hexagonal magnesium fluoride (MgF2) (P6_222)
functional: PBEsol
εs: 3
observed: MgF2 (P42/mnm): static permittivity 5.5

monoclinic Ti3Al4 (C2/m)
functional: PBEsol
V/N: 16 Å^3/atom

InSbSe2Te (R3m)
functional: HSE03
calculated Eg: 0.5 eV

cubic lead hafnate (Pm-3m), optimization started from an orthorhombic Pmmm cell
functional: revTPSS
formation energy: -2.6 eV per atom

monoclinic Ge8S3Se4Te (Pm), shear strain of +1.5% between the [001] and [010] directions
functional: rev-vdW-DF2
mean NN distance: 2.533 Å
distance from germanium to the closest atom in its first coordination shell: 2.437 Å
largest Ge–ligand distance in the first coordination shell: 2.811 Å

YAlSi2O7 (C2/m)
functional: HSE06
calculated minimum direct energy gap: 6.629 eV

Ti3VSi4 (Pm)
functional: r²SCAN
electronic density of states near the Fermi level (within about 0.2 eV): 0.493 states/eV per atom

orthorhombic Sr2MnO3 (Immm)
functional: SevenNet-0 (machine-learned potential)
GH: 42.58 GPa
Hill-averaged Young's modulus: 107.6 GPa
ν_VRH: 0.264
longitudinal wave velocity of the polycrystalline aggregate: 5.203 km s⁻¹
speed of sound (shear waves, polycrystal): 2.946 km s⁻¹
θD^el: 389.6 K